{"compound": "low-density a-InGaZnO4 model with ρ = 5.53 g·cm⁻³", "system": "O atom (bonded to 2 In and 1 Ga; 2.87 Å from the defect) at interstitial H (charge -1; as a hydroxyl; nearest metals Ga at 2.6 Å, Ga at 2.7 Å, Zn at 2.8 Å, In at 2.9 Å and In at 3.0 Å)", "method": "r2SCAN", "remark": "not checked against measurements; a learned potential made the glass; metals trap two of the electrons, and in HSE06 such forms are almost never as stable as charge +1; includes a lasting rearrangement of the glass; without the cell's charged background, about 0.2 eV higher per unit of positive charge; with the core hole its sign may differ", "initial-state O 1s binding-energy shift (relative to its element's mean in the defect-free film) [eV]": -0.44, "initial-state O 1s binding-energy shift (relative to the same atom without the defect) [eV]": -0.41}
{"compound": "amorphous Ga-Zn-O with Ga:Zn = 1:2", "system": "O atom (neighbours Ga at 1.86 Å (which has 4 O), Zn at 2.01 Å (4 O), Zn at 2.01 Å (4 O), Zn at 2.18 Å (4 O); 2.73 Å from the defect) at an O vacancy (charge +2; the missing O was bonded to 4 Zn; nearest metals Zn at 2.1 Å, Zn at 2.4 Å, Zn at 2.5 Å, Zn at 2.9 Å and Ga at 3.0 Å)", "method": "r2SCAN", "remark": "not checked against measurements; a learned potential made the glass; includes a lasting rearrangement of the glass; without the cell's charged background, about 0.2 eV higher per unit of positive charge; with the core hole its sign may differ", "initial-state O 1s binding-energy shift (relative to its element's mean in the defect-free film) [eV]": 0.29, "initial-state O 1s binding-energy shift (relative to the same atom without the defect) [eV]": 0.39}